r²SCAN gives TaLi2P2 [P-3m1, no. 164] a net magnetization of 0.00 Bohr magnetons per atom.
r²SCAN gives NiCaNa3Ge [P4/nmm, no. 129] a net magnetization of 0.00 Bohr magnetons per atom.
r²SCAN+rVV10 predicts that TaAs2 [C2/m] has a formation energy per atom of -0.56 eV atom⁻¹.
r²SCAN gives GaSr6Ge [P-6, no. 174] a net magnetization of 0.00 Bohr magnetons per atom.
r²SCAN+rVV10 predicts that K3Ta3O12B2 [P-62m, no. 189] has a mass per unit volume of 5.58 g/cm3, an energy relative to the most stable decomposition products of -2 meV/atom and a cohesion energy of 6.63 eV atom⁻¹. When it is measured, the density is 5.61 g/cm³ (single crystal, measured density).
r²SCAN+rVV10, for one domain at 0 K gives CdCa2P2 [Cmc21, no. 36] an unsigned longitudinal piezoelectric modulus d in the c direction of 19.3 pC/N.
r²SCAN+rVV10 with independent particles and HSE06's gap, at long wavelengths gives ordered Ba0.5Sr0.5ThN2 [P-6m2, no. 187] (gap: HSE06, wavelength: 589, thickness: 500) a static refractive index in the independent-particle approximation of 2.63 and a Δn(ω→0) in the IPA of 0.043.
HSE gives Li2SrNb2O7 [I4/mmm] a calculated band gap Eg of 3.02 eV.